Task: estimate the RPA@PBEsol result for LiCo₂Si in Fm-3m (remark: doubtful: it includes the strain energy of another functional's geometry).
Answer: formation enthalpy -0.30 eV/atom

Q: What does DFT-r2SCAN give for InAl₃As₂SbP in Pm?
A: The formation enthalpy is -0.45 eV/atom.

Task: estimate the DFT-HSE06 result for MgTa₃B₈ in P6/mmm (remark: doubtful: it includes the strain energy of another functional's geometry).
Answer: formation enthalpy -0.62 eV/atom

Task: estimate the DFT-PBEsol result for In₂Ga₄AsP₃BiSb in C2.
Answer: formation enthalpy -0.14 eV/atom

Q: What does DFT-PBEsol give for Ga2SiTe in I-42d?
A: The formation enthalpy is -0.12 eV/atom.

Task: estimate the r2SCAN+rVV10 result for HfAuAl in P-6m2.
Answer: formation enthalpy -0.60 eV/atom

Q: What does DFT-HSE06 give for Mg₂Pt₃Zn₃ in Amm2 (remark: doubtful: it includes the strain energy of another functional's geometry)?
A: The formation enthalpy is -0.74 eV/atom.

Task: estimate the DFT-r2SCAN result for WTiSiGe₃ in Amm2.
Answer: formation enthalpy -0.13 eV/atom